{"compound": "InP", "space_group": "F-43m", "system": "interstitial Li at the P core of the 30° Shockley partial, Burgers vector 1/6⟨112⟩, line along ⟨110⟩, glide plane (111), core structure: glide set, with its core atoms paired along the line, one defect per 16.7 Å of line", "method": "DFT (r2SCAN)", "shortest bond length of Li at the dislocation core in the +1 charge state [Å]": 2.53, "q_Löwdin(Li) at the dislocation core, defect charge q = +1 [e]": 0.74, "core-centre distance of the minimum-energy site, charge +1 [Å]": 5.8, "excess Voronoi volume, in the undecorated dislocation core, of the lowest-energy site for defect charge +1 [%]": 1.7}